Computed values

trigonal Be₆TeO₅ (space group P31m, #157)
functional: PET-OMAD-S (machine-learned potential)
volume: 9.0 Å³ per atom

rhombohedral ScC₃O₆H₃ (space group R3m, #160)
functional: PBEsol
elastic constant C33: 126.0 GPa
elastic constant C44: 32.29 GPa
Poisson's ratio (Hill average): 0.323
longitudinal speed of sound in a polycrystal: 7.158 km/s
transverse speed of sound in a polycrystal: 3.661 km/s
elastic Debye temperature: 598.7 K

orthorhombic WNi₂ (space group Immm, #71), +1% biaxial strain in the (001) plane
functional: r2SCAN
lattice constant a: 2.659 Å
lattice constant b: 3.642 Å
lattice constant c: 7.601 Å
density: 13.59 g/cm³
mean distance to the nearest neighbour: 2.516 Å
shortest distance from Ni to its first shell of neighbours: 2.516 Å

tetragonal BSi₂As (space group I4̄2d, #122), -0.75% biaxial strain in the (001) plane
functional: SOGGA
volume: 15.9 Å³ per atom

cubic BaAlF₆ (space group Fm3̄m, #225)
functional: LDA
density of states within about 0.2 eV of the Fermi level: 1.765 states/eV per atom
shear modulus (Hill average): 15.18 GPa
Young's modulus (Hill average): 41.55 GPa
elastic constant C11: 127.8 GPa
elastic constant C12: 14.87 GPa
elastic constant C44: 3.54 GPa

rhombohedral InGa₂AlAs₄ (space group R3m, #160)
functional: PET-MAD-S 1.6 (machine-learned potential)
volume: 24.2 Å³ per atom

tetragonal Cu₂GaBSe₄ (space group I4̄, #82)
functional: HSE06
calculated band gap: 2.12 eV

tetragonal CaZrGa (space group P4/nmm, #129)
functional: WC
formation energy: -0.31 eV per atom

rhombohedral CdTl₄Sb₄Te (space group R3m, #160)
functional: PBEsol
lowest optical phonon at the zone centre (negative if imaginary): 17.30 cm⁻¹

hexagonal NiAu₂Sn₂ (space group P6̄m2, #187)
functional: MS2
density of states within about 0.2 eV of the Fermi level: 0.349 states/eV per atom

rhombohedral ScInS₃ (space group R3c, #161), on the lattice of ScBiS3
functional: TASK
calculated band gap: 2.28 eV

monoclinic Ca₂HfZrP₄ (space group P2/m, #10)
functional: MS-PBEl
volume: 21.5 Å³ per atom

cubic ZrCu₂Zn (space group Fm3̄m, #225)
functional: LDA
density of states within about 0.2 eV of the Fermi level: 0.308 states/eV per atom
mean Fermi velocity: 5.746 10⁵ m/s

CsCa2TaO5 (space group Immm)
functional: r2SCAN
lowest optical phonon at the zone centre (negative if imaginary): 87.53 cm⁻¹
mean electronic relative permittivity: 3.906
long-wavelength refractive index (mean over directions): 1.976

cubic perovskite BaNbO₃ (space group Pm3̄m, #221)
functional: r2SCAN
remark: without LO-TO splitting
highest zone-center phonon: 524 cm⁻¹

tetragonal YSi₂TaSe₈ (space group I4̄m2, #119)
functional: MACE-MPA-0 (machine-learned potential)
formation energy: -0.60 eV per atom

orthorhombic Sc₃Pt₂Al (space group Immm, #71)
functional: r2SCAN
remark: without LO-TO splitting
highest zone-center phonon: 361 cm⁻¹

hexagonal Cu₃Sn (space group P6₃/mmc, #194), +1% biaxial strain in the (0001) plane
functional: PET-OMAD-S (machine-learned potential)
lowest optical phonon at the zone centre (negative if imaginary): 68.70 cm⁻¹

monoclinic H₄SnAs₂F₂ (space group C2/m, #12)
functional: r²SCAN+D3(BJ)
volume: 15.3 Å³ per atom

Ti2Cr (space group Cmcm), -0.5% biaxial strain in the (001) plane
functional: HSE06
volume: 15.0 Å³ per atom

rhombohedral MgZnTe₂ (space group R3m, #160), -0.75% biaxial strain in the (0001) plane
functional: HSE06
calculated band gap: 2.33 eV

tetragonal MoRu₃Cu₂ (space group P4/mmm, #123)
functional: PBEsol
density of states within about 0.2 eV of the Fermi level: 1.350 states/eV per atom
shear modulus (Hill average): 88.21 GPa
Young's modulus (Hill average): 236.9 GPa
elastic constant C11: 367.2 GPa
elastic constant C12: 190.5 GPa
elastic constant C13: 227.5 GPa

monoclinic Na₂In₃Br₂Cl₃ (space group Cm, #8)
functional: r²SCAN+SOC
energy of mixing from Na2In3Br5 and Na2In3Cl5 in the C2/m structure: 0.935 meV/atom

In2CuGa3O6 (space group C2/m)
functional: MACE-MPA-0 (machine-learned potential)
bulk modulus: 134 GPa